Computed values

InGaZnO$_4$ (amorphous, low density, 4.75 g/cm³), O atom (bonded to 2 In and 1 Ga; 3.20 Å from the defect) at an O vacancy (charge 0; the missing O was bonded to 1 In and 2 Ga; nearest metals In at 1.6 Å, Ga at 1.6 Å, Ga at 2.5 Å, Ga at 3.3 Å and Ga at 3.6 Å)
functional: LAK on r2SCAN geometries
remark: such values missed their lab check; a learned potential made the glass; includes a lasting rearrangement of the glass
NQCC C_Q for ¹⁷O: 5.02 MHz